PBE predicts that a two-dimensional (2D) nanosheet of Ga₂TeSe has an ω_max(Γ) of the simulation cell of 278.3 cm-1.